Simulation summary

When a C atom (in C8H10O2Ru; bonded to 3 C and Ru; one of 2 alike) of the adsorbed product of the step Ru(dmbd)(CO)3 → Ru(dmbd)(CO)2* + CO* (dmbd = 2,3-dimethylbutadiene) on Pt(111), with a quarter layer of O in fcc hollows (2×2) (coverage 0.94 per nm²) is calculated with r2SCAN+rVV10 (remark: the program warned about the relaxation's electronic state; the product may have lower forms), the shortest bond length C-C is 1.43 Å, the longest bond length C-C is 1.50 Å, the bond length C-Ru is 2.16 Å and the height above the adsorbate-free surface's top heavy atom is 3.2 Å.
We ran LAK on r2SCAN geometries on an H atom (neighbours Ga at 1.63 Å (which has 3 O), Zn at 1.92 Å (3 O); nearest O at 2.82 and 2.86 Å) at an O vacancy holding one H (charge +1; as H on metal; the missing O was bonded to 2 Ga and 1 Zn; nearest metals Ga at 1.8 Å, Zn at 2.2 Å, Ga at 2.9 Å, Zn at 3.1 Å and Zn at 3.2 Å) in amorphous In-Ga-Zn-O (In:Ga:Zn = 1:1:2) (remark: such values missed their lab check, which had only other elements; a learned potential made the glass; includes a lasting rearrangement of the glass) and found that its quadrupole coupling C_Q of ²H is 0.075 MHz and its field-gradient asymmetry η is 0.13.
When the gas-phase dissociative electron attachment e⁻ + WCl5(NMe3) → WCl4(NMe3)⁻ + Cl is calculated with r2SCAN-D4//ωB97X-D3(BJ) (remark: not checked against measurements), the thermochemical threshold energy at 0 K is 0.99 eV.
We ran HSE06 hybrid DFT on Ir on the Zn site in ZnO (charge +1, spin 1, about Cs symmetry, nucleus: O with 3 Zn at 1.96 to 2.04 Å and 1 Ir at 2.01 Å, 2.01 Å from the atom with the most spin, mean of 2 alike) (remark: the sign means little, as η is near 1) and found that its quadrupole coupling eQVzz/h of ¹⁷O is -3.23 MHz and its field-gradient asymmetry η is 0.98.
When Al on the Sn site next to Ta on the Sn site in cassiterite (SnO₂) (lowest-energy configuration for each charge state) is calculated with HSEsol (remark: not checked against measurements), the lowest principal value of the elastic dipole (positive if it expands the crystal) (charge 0) is -18.8 eV, the middle principal value of the elastic dipole (positive if it expands the crystal) (charge 0) is -13.9 eV and the highest principal value of the elastic dipole (positive if it expands the crystal) (charge 0) is -9.9 eV.
We ran r2SCAN+rVV10 on a zero-bias junction of FE Hf₀.₅Zr₀.₅O₂(001) (Pca2_1) with Ti-terminated TiN(111) on both sides (8 cation planes thick, ordered alloy, rock-salt TiN strained to the film, abrupt single-domain model, polarization relative to cubic fluorite, 1/2 O removed per outermost cation at the top interface, polarized toward the top interface) (remark: not checked against measurements; the film became distorted at an interface) and found that its out-of-plane electric field in the film (negative if it opposes the polarization) is -3.0 MV/cm.
We ran HISS + one-dimensional multiphonon theory with HSE06 coupling on N on the O site in theta-Al₂O₃ (O site in a shell of 4 Al, mean radius 1.93 Å, charge states 0 and -1 with net moments of 1 μB and 0 μB respectively, the 0 state being metastable) (remark: from an extrapolated curve; near or past the s-wave limit, so it only shows fast capture; such values missed their lab check badly, and real capture can be far faster) and found that its direct multiphonon capture cross-section at 300 K (hole capture at charge -1) is 1.3e-14 cm².
We ran HSE06 on r2SCAN geometries on a Ga atom (bonded to 4 O; 3.95 Å from the defect) (the lower in coupling of 2 such) at interstitial H (charge -1; as a hydroxyl; nearest metals Ga at 2.5 Å, In at 2.7 Å, Ga at 3.1 Å, In at 3.2 Å and Ga at 3.2 Å) in a-In-Ga-O (cation ratio In:Ga = 1:2) (remark: such values missed their lab check; a learned potential made the glass; the structure isn't a minimum in HSE06; metals trap two of the electrons, and in HSE06 such forms are almost never as stable as charge +1; includes a lasting rearrangement of the glass) and found that its quadrupole coupling C_Q of ⁷¹Ga is 14.1 MHz.
When an O vacancy holding one H in amorphous Sn-Zn oxide (Sn:Zn = 1:1) (mean over sites) is calculated with DD-PBE0 + transition-state theory with r2SCAN prefactors (remark: a learned potential made the glass; not checked against measurements; in r2SCAN it would probably ionise first at some sites), the log10 of the lowest-barrier hop's rate per second (charge +1, from H on metal to a hydroxyl, at 100 °C) is 1.4, the log10 of the lowest-barrier hop's rate per second (charge +1, from H on metal to a hydroxyl, at 250 °C) is 4.8 and the log10 of the lowest-barrier hop's rate per second (charge +1, from H on metal to a hydroxyl, at 400 °C) is 6.7.
When an O-vacancy–2F complex near the interface of an orthorhombic Hf₀.₅Zr₀.₅O₂(100) layer on amorphous Al₂O₃ (at a depth of 0.0 Å in amorphous Al₂O₃ from interface 1) is calculated with HISS (remark: one site in one model; a metastable level in HSE06; the glass itself may hold the carrier; the same calculation in HSE06 missed its lab check), the transition level above valence band of orthorhombic Hf0.5Zr0.5O2 (0/-1) is 6.25 eV and the transition level above valence band of orthorhombic Hf0.5Zr0.5O2 (-1/-2) is 6.14 eV.
When the etch reaction LaCl3(s) + 2 NMe3(g) → LaCl3(NMe3)2(g) of bulk LaCl₃ crystal (space group P63/m) is calculated with ωB97M-V//r2SCAN+rVV10 (remark: only r2SCAN+rVV10 has a lab check's verdict), the overall reaction energy per atom removed is 1.02 eV.
When the OH⁻/N(CH₃)₄⁺-driven aqueous cleavage of the Si-N bond in the SiO_xN_y model cluster Si(OSiH₃)₂(NH₂)-NHSiH₃ (with 3 extra waters treated explicitly, 1 mol L⁻¹ preassembled etchant, via an associative path other than the lowest path identified) is calculated with r2SCAN-D4/SMD//B3LYP-D4 (remark: this method missed its lab check; ωB97M-V's Si-N barriers are far below those from measured etch rates), the Gibbs energy barrier at 25 °C (largest rise from the reactants or any minimum reached first) is 64.5 kJ/mol.
We ran HSE06 ΔSCF on r2SCAN geometries on an O atom (of a hydroxyl; neighbours In at 2.11 Å (which has 5 O), In at 2.28 Å (6 O); H at 0.994 Å; 0.99 Å from the defect) at interstitial H (charge +1; as a hydroxyl; nearest metals Zn at 2.5 Å, In at 2.6 Å, In at 2.6 Å, Zn at 2.7 Å and In at 2.8 Å) in a-In-Zn-O (cation ratio In:Zn = 2:1) (remark: a learned potential made the glass; without the cell's charged background, about 0.2 eV higher per unit of positive charge) and found that its core-level O 1s binding-energy shift (relative to its element's mean in the defect-free film) is 1.18 eV.
We ran LAK on r2SCAN+rVV10 geometries on hexagonal 2H-WS₂ (P63/mmc) with W sites 4.17% occupied by Mo (7.7×10²⁰ dopants/cm³) (bulk layered material, ordered neutral dopants, lattice constants fixed at pristine r2SCAN+rVV10 values, SOC neglected) (remark: not checked against measurements) and found that its band velocity relative to the undoped band's (corrected for the array's band folding, conduction band, at the level that one electron per dopant would reach) is 0.99, its spectral weight kept by the unfolded band (conduction band, at the level that one electron per dopant would reach) is 97 %, its share of the band on Mo (conduction band, at the level that one electron per dopant would reach) is 4.2 % and its share of the band on the replaced atom before doping (conduction band, at the level that one electron per dopant would reach) is 3.1 %.
We ran rev-vdW-DF2 on r2SCAN+rVV10 geometries on the reaction Si-C + HBr → Si-Br + H-C of one molecule with one Si-C bond in hydrogen-free a-SiOC containing 9 at.% carbon (Si₄₂C₁₀O₆₄ cell) (bond with min. E_TS among those tested) (remark: barely checked against measurements; the glass is a bond-switching model; probably about 0.2 eV too low, to judge by coupled cluster on molecules; the molecule may have easier ways to react) and found that its activation barrier (from the molecule's lowest state beside the bond) is 1.38 eV.
When the bond scission of adsorbed SiIOH that gives OH* and SiI* on the Si-terminated (110) surface of Mo₅Si₃ is calculated with rev-vdW-DF2 (remark: not checked against measurements), the reaction energy (each species adsorbed separately) is 0.12 eV.
We ran LAK on r2SCAN geometries on an O atom (bonded to 3 In and 1 Zn; 3.41 Å from the defect) at interstitial H (charge -1; as H on metal; nearest metals Zn at 1.6 Å, In at 2.0 Å, Zn at 2.4 Å, Zn at 2.7 Å and Zn at 3.1 Å) in amorphous In-Zn oxide (In:Zn = 1:1) (remark: such values missed their lab check; a learned potential made the glass; usually not the lowest form at this charge; includes a lasting rearrangement of the glass; the sign means little, as η is near 1) and found that its quadrupole coupling C_Q of ¹⁷O is -1.13 MHz.
We ran HSE06 (partly with r2SCAN force constants) + T-matrix and Boltzmann transport on As on the Hf site in monoclinic HfO₂ (charge state +1, free-carrier scattering neglected, defect concentration 1 × 10²⁰ cm⁻³, directionally averaged) (remark: the same calculation in r2SCAN missed its lab check on dopants that give free carriers; the defect's scattering is probably a little low; the host's anharmonic force constants fit less well than usual) and found that its lattice thermal conductivity at 300 K (free paths limited by boundaries to 20 nm) is 4.69 W/(m K), its lattice thermal conductivity at 300 K (free paths limited by boundaries to 100 nm) is 7.06 W/(m K) and its lattice thermal conductivity at 300 K (free paths limited by boundaries to 1000 nm) is 9.78 W/(m K).
We ran DD-PBE0 on HSE06 geometries on Au on the Al site in AlN (charge 0, spin 1, about C1 symmetry, nucleus: Al with 4 N at 1.87 to 1.89 Å, 3.22 Å from the atom with the most spin) (remark: the isotropic part lacks core polarization) and found that its isotropic ²⁷Al hyperfine coupling a is -7.20 MHz and its axial ²⁷Al hyperfine coupling b (A∥ = a + 2b) is 0.34 MHz.
When Co on Si's site near the interface of pseudomorphic Si0.75Ge0.25 on Si(001) (in Si₀.₇₅Ge₀.₂₅, 2.1 Å from interface 1, bonded to 4 Si atoms) is calculated with HSE06 hybrid DFT (remark: one site in one model; one charge is only metastable; a lower electronic state wasn't relaxed; not converged with the cell's size), the transition level above valence band of Si0.75Ge0.25 (+1/0) is -0.24 eV, the transition level below conduction band of Si0.75Ge0.25 (+1/0) is 1.15 eV, the transition level above valence band of Si (+1/0) is 0.02 eV and the transition level below conduction band of Si (+1/0) is 1.11 eV.
We ran rev-vdW-DF2 on (CH₃)₂NNH₂ adsorbed on the Ru(0001) surface precovered with 9.8 × 10^14 CO/cm² (slab area 1.02 × 10⁻¹⁴ cm² per cell) (remark: the layer rearranges into a higher form than its reference, and a lower one may exist) and found that its net Bader charge on the adsorbate is 0.40 e, its work function change on adsorption is -0.83 eV and its highest harmonic wavenumber of the adsorbate is 3268 cm-1.
We ran r2SCAN+rVV10 on the band of the Ga-H stretch of GaH bonded to three N (2 modes per cell) at the reacting site before the step H* + H* → H2(g) (at two neighbouring top atoms (Ga-H and Ga-H); with H on three top atoms in four) on H-covered Al0.25Ga0.75N(0001) (1.0 nm² cell) and found that its mean length of the stretching bonds is 1.545 Å and its Cartesian force constant between the bond's two atoms (along the bond) is 13.4 eV/Å².
We ran DFT (PBEsol) on perovskite BaTiO3 with 3 Y for Ba and 3 Al for Ti in 8 formula units (one quasi-random cell, stress-free, space group P1, pseudocubic axes a ≤ b ≤ c) (remark: not checked against measurements) and found that its lattice constant a is 3.872 Å, its lattice constant b is 3.885 Å, its lattice constant c is 3.901 Å and its volume per formula unit is 58.68 Å³.
We ran RPBE on oxygen vacancy (V_O) close to the interface between amorphous La₂O₃ and amorphous SiO₂ (1.2 Å into the amorphous SiO2 from interface 1, total charge 0, reaction: Si-Si + H2 → Si-H + H-Si) (remark: one path at one site in one model; may include a change elsewhere in the stack; not checked against measurements) and found that its forward barrier is 2.22 eV, its reverse barrier is 2.20 eV and its reaction energy (final less initial state) is 0.03 eV.
When Au migration by the vacancy mechanism in Ti2AlC (space group P63/mmc) (on Al's site, paired with a vacancy of Al) is calculated with r2SCAN meta-GGA, the Bader charge of Au (at the transition state) is -1.85 e, the magnetic moment of Au (at the transition state) is 0 μB, the relaxation volume (at the transition state) is 1.9 Å³, the shortest Au-Ti distance (at the transition state) is 2.83 Å and the shortest Au-Al distance (at the transition state) is 2.83 Å.
When C diffusion along the Σ5 (210)[001] symmetric tilt grain boundary in bcc W is calculated with RPBE (remark: the same calculation in r2SCAN missed its lab check), the migration barrier of the interstitial C (along [1-20]) is 1.87 eV.
We ran optB88-vdW//rev-vdW-DF2 on the H-transfer step from adsorbed CH₃CHCH₂ to the Ir(100) surface, CH₃CHCH₂* → CH₂CHCH₂* + H* (remark: the same calculation in rev-vdW-DF2 missed its lab check) and found that its activation barrier from the adsorbed reactant is 0.41 eV and its energy of the transition state relative to the gas-phase reactant is -1.24 eV.
We ran r2SCAN+rVV10 on rescaled r2SCAN geometries on Cl bound to the Mo vacancy in MoP (space group #187) (remark: not checked against measurements) and found that its log10 of the vacancies per host atom needed to trap half of the Cl (100 °C) is -50.9, its log10 of the vacancies per host atom needed to trap half of the Cl (400 °C) is -28.7 and its log10 of the vacancies per host atom needed to trap half of the Cl (800 °C) is -18.4.
When a Ga atom (bonded to 5 O; 3.02 Å from the defect) at an O vacancy with one H 4.1 Å away (charge -1; as H on metal; the missing O was bonded to 3 In and 1 Ga; the metals nearest to the vacant site are In at 1.6 Å, In at 1.7 Å, In at 2.5 Å, In at 3.3 Å and In at 3.4 Å) in amorphous In-Ga-Zn-O (In:Ga:Zn = 4:1:1) is calculated with r2SCAN meta-GGA (remark: such values missed their lab check; a learned potential made the glass; it may ionize in a larger cell; metals trap two of the electrons, and in HSE06 such forms are almost never as stable as charge +1; the sign means little, as η is near 1), the quadrupole coupling C_Q of ⁷¹Ga is 5.8 MHz and the field-gradient asymmetry η is 0.93.
We ran r2SCAN meta-GGA on an O atom (bonded to 2 In and 2 Zn; 2.97 Å from the defect) at an O vacancy holding two H (charge +2; as one H on metal and a hydroxyl; the missing O was bonded to 4 Zn; nearest metals Zn at 1.9 Å, Zn at 1.9 Å, Zn at 2.0 Å, Zn at 2.0 Å and Ga at 3.6 Å) in amorphous In-Ga-Zn-O (In:Ga:Zn = 5:1:6) (remark: not checked against measurements; a learned potential made the glass; without the cell's charged background, about 0.2 eV higher per unit of positive charge; with the core hole its sign may differ) and found that its initial-state O 1s binding-energy shift (relative to its element's mean in the defect-free film) is 0.20 eV and its initial-state O 1s binding-energy shift (relative to the same atom without the defect) is -0.01 eV.
We ran r2SCAN on HSE06 geometries on Hf on the La site next to a vacant O site in hexagonal La₂O₃ (charge 0, spin 1/2, on the O site with 4 La at a mean 2.39 Å, about Cs symmetry, nucleus: La with 6 O at 2.37 to 2.79 Å, with the most spin, mean of 2 alike) (remark: hardly checked against measurements for such a metal; this charge is never the stable one; the orbital term is left out, and may be large; the isotropic part lacks core polarization) and found that its isotropic ¹³⁹La hyperfine coupling a is 42.2 MHz and its axial ¹³⁹La hyperfine coupling b (A∥ = a + 2b) is -6.24 MHz.
We ran ωB97M-V/C-PCM//B3LYP-D4 on Si–Si bond cleavage in the silicon cluster model SiH(SiH₃)(OH)-SiH₃ by HF and H₃O⁺ in aqueous solution (3 extra explicit H2O, [preassociated etchant] = 1 M, associative mechanism) (remark: this method missed its lab check) and found that its Gibbs energy of the reactant complex relative to the separated reactants (25 °C) is 25.8 kJ/mol, its Gibbs energy of the first transition state relative to the separated reactants (Si-F forms and H transfer, 25 °C) is 94.6 kJ/mol, its Gibbs energy of the first intermediate relative to the separated reactants (adduct, 25 °C) is 79.5 kJ/mol, its Gibbs energy of the second intermediate relative to the separated reactants (adduct, 25 °C) is 23.7 kJ/mol, its Gibbs energy of the third transition state relative to the separated reactants (Si-Si breaks and 2 H transfers, 25 °C) is 132.3 kJ/mol and its Gibbs energy of the product complex relative to the separated reactants (25 °C) is -99.5 kJ/mol.